amorphous In-Ga mixed oxide with a molar In-to-Ga ratio of 2:1, Ga atom (neighbours O at 1.91, 1.92, 1.94 and 2.08 Å; H at 1.65 Å; nearest metal In at 3.15 Å; 1.65 Å from the defect) at an O vacancy holding one H (charge -1; as H on metal; the missing O was bonded to 1 In and 2 Ga; nearest metals Ga at 1.8 Å, Ga at 2.0 Å, In at 2.4 Å, Ga at 2.8 Å and In at 3.1 Å) by HSE06 on r2SCAN geometries (remark: such values missed their lab check; a learned potential made the glass; it may ionize in a larger cell; metals trap two of the electrons, and in HSE06 such forms are almost never as stable as charge +1) => C_Q(⁷¹Ga) 15.4 MHz, EFG asymmetry parameter η 0.82
α-quartz SiO2 (P3221), P on Si's site next to interstitial H, net spin 1 μB at charge -1 and 0 μB at charge -2, in a metastable form at charge -2 by hybrid DFT (HSE06) (remark: one charge is never the lowest (negative U); a lower electronic state was found; the pair isn't bound at some charges; such values missed their lab check) => reorganisation energy λ for q = -1, starting at the q = -2 equilibrium geometry 2.49 eV, reorganisation energy λ for q = -2, starting at the q = -1 equilibrium geometry 2.12 eV
near-interfacial oxygen vacancy in the SiO2/Ge(001) system, 0.5 Å into the amorphous SiO2 from interface 1, total charge 0, reaction: Si-Ge + H2O → Si-OH + H-Ge by r2SCAN+rVV10 (remark: one path at one site in one model; may include a change elsewhere in the stack; not checked against measurements) => energy difference between final and initial states, E_f − Ei -0.27 eV
H2O* → OH* + H* on Mo(110) already carrying 1.7 × 10¹⁴ C6H6/cm², periodic surface cell of 1.75 square nanometres by rev-vdW-DF2 => r(O···H) of the scissile bond in the transition structure 1.18 Å, TS imaginary mode frequency with a frozen slab (absolute value) 1022 cm^-1, q_Bader(ads) at the TS -0.39 e, ZPE correction to the forward barrier -0.18 eV
AlN(0001), with three F for every four top Al atoms, after adsorbing 1.0 HF per nm², 1.00 nm² cell by r2SCAN+rVV10 (remark: a rebuilt layer, which a real surface needn't reach; the polar slab has an unscreened field) => broken back-bond count per simulation cell 3
bare Cu(110) substrate, ordered monolayer of the amine C6H7N (R-NH2 → RNH2*, R = phenyl), grafting density 3.19 molecules/nm², 2 per simulation cell by r2SCAN+rVV10 on rev-vdW-DF2 geometries (remark: not checked against measurements; a thicker slab binds a little more weakly) => grafting energy per molecule from the vapour onto the ungrafted surface (favourable when negative) -1.28 eV
oxygen-vacancy–sulfur complex near the interface of an amorphous La2O3 film on amorphous SiO2, d_int = 0.5 Å (in a-La2O3, from interface #1) by hybrid DFT (HSE06) (remark: one site in one model; a metastable level; the glass itself may hold the carrier; this method missed its lab check) => ε(+1/0) − E_VBM, a-La2O3 0.93 eV
the reaction NiCp(NO)* → Ni(cyclo[CCHCHCHCH])(NO)* + H* on Si-terminated NiSi2(111) precovered with 7.8 H per nm², 1.15 nm² cell by harmonic transition-state theory on RPBE//rev-vdW-DF2 (remark: the layer rearranges into a higher form than its reference, and a lower one may exist; the surface itself rearranges; may be too fast, as any rise to the separated fragments isn't counted; the reactant is unbound in this method, so this means little) => log₁₀ of the forward rate constant kf (s⁻¹) at 200 °C -3.1, log₁₀ of the forward rate constant kf (s⁻¹) at 300 °C -0.3, log₁₀ of the forward rate constant kf (s⁻¹) at 400 °C 1.6
4H-silicon carbide, (P_C + Ga_Si) complex, 4H polytype, charge 0, on the C site with 4 Si at 1.89 Å and the Si site with 4 C at 1.89 to 1.90 Å, atom: P with 3 Si at 2.12 to 2.13 Å and 1 Ga at 2.20 Å, part of the defect by r2SCAN ΔSCF (remark: such values missed their lab check, which had only other elements) => P 2p binding energy minus that of phosphorus substituting for silicon in charge state +1 -3.85 eV, P 2p BE shift due to initial-state effects, relative to the P-on-Si defect at q = +1 -3.74 eV, final-state relaxation contribution to the P 2p BE shift (reference: P on the Si sublattice at charge +1) -0.11 eV
β-silicon nitride, C_Si defect, overall spin moment 1 μB when the defect charge is +1, 0 μB when it is 0 by HISS (remark: from an extrapolated curve; such values missed their lab check) => reorganisation energy λ for q = +1, starting at the q = 0 equilibrium geometry 1.55 eV
silicon vacancy near the interface of HfO2/SiO2 on Si0.75Ge0.25(001) coherently strained to Si, at 4.5 Å into Si0.75Ge0.25 off interface 4, the Si0.75Ge0.25 (001) lower face bordering SiO2, with bonds to 1 Ge and 3 Si by HISS (remark: one site in one model; one charge is only metastable; includes a wider rearrangement of the stack; not converged with the cell's size; the same calculation in HSE06 missed its lab check) => E(+2/+1) − EV, with EV of Si0.75Ge0.25 -0.30 eV
nickel substituted on the Pt sublattice and paired with a neighbouring Se vacancy in free-standing 1T-PtSe2 monolayer by hybrid DFT (HSE06) (remark: depends on the cell's size; a hybrid suits the metal reservoir poorly; a lower bound, as the guest's own compounds aren't counted; not checked against measurements) => formation energy at q = 0 under platinum-rich conditions with face-centered cubic nickel as the Ni source 1.62 eV, formation energy at q = 0 under selenium-rich conditions with face-centered cubic nickel as the Ni source 0.85 eV